DFT results

## Sr2ScO3F (P4/nmm)
PBEsol results
CBM effective mass: 0.45 m_0

## monoclinic RbKBa4Bi2O10 (C2/m)
TASK results
CBM effective mass: 1.18 m_0